Simulation summary

When the point defect As_N (site 2 of 4) in Ca4TiN4 (space group P-1) (1 out of 16) is calculated with HSE, the lattice constant a is 6.003 Å, the lattice parameter b is 5.971 Å, the c-axis lattice parameter is 9.409 Å, the mean shortest interatomic distance from the doping site is 2.446 Å and the atomic volume change ΔΩ/Ω_0 is 4.333 %.
When Sc2HfZn6 (space group P6/mmm) is calculated with r²SCAN, the lattice constant a is 7.457 Å and the c-axis lattice parameter is 3.147 Å.
We ran GGA-PBEsol on a (110) film of MgNbCo2 (about 11 Å thick) and found that its lattice constant a is 4.222 Å, its lattice parameter b is 5.971 Å, its average nearest-neighbor distance is 2.490 Å and its out-of-plane distance between the outermost atoms is 9.194 Å.
We ran r²SCAN on the point defect Sc_Al (6-fold site) in Pt2Al3 (space group P-3m1) (1 out of 18) and found that its lattice constant a is 4.242 Å, its c-axis lattice parameter is 5.199 Å, its average nearest-neighbor distance at the 6-coordinate dopant site is 2.664 Å and its atomic volume change ΔΩ/Ω_0 is 1.683 %.
When the point defect Na_Ta in body-centered cubic tantalum metal (1 out of 32) is calculated with r²SCAN, the lattice constant a is 3.313 Å, the average nearest-neighbor distance at the 8-coordinate dopant site is 2.899 Å and the atomic volume change ΔΩ/Ω_0 is 0.313 %.
We ran r²SCAN on the point defect Ni_Fe in Ba3CaFe2O9 (space group P-3m1) (1 out of 6) and found that its lattice constant a is 5.683 Å, its c-axis lattice parameter is 7.049 Å, its average nearest-neighbor distance at the 6-coordinate dopant site is 1.939 Å and its atomic volume change ΔΩ/Ω_0 is 0.183 %.
When the point defect Pb_Ga in Ga6Ge5 (space group R-3c) (1 out of 36) is calculated with r²SCAN, the lattice constant a is 11.57 Å, the c-axis lattice parameter is 11.61 Å, the average nearest-neighbor distance at the 5-coordinate dopant site is 2.855 Å and the atomic volume change ΔΩ/Ω_0 is 1.413 %.
When SnGe11 (space group Cm) is calculated with r²SCAN, the lattice constant a is 17.75 Å, the lattice parameter b is 4.065 Å and the c-axis lattice parameter is 8.138 Å.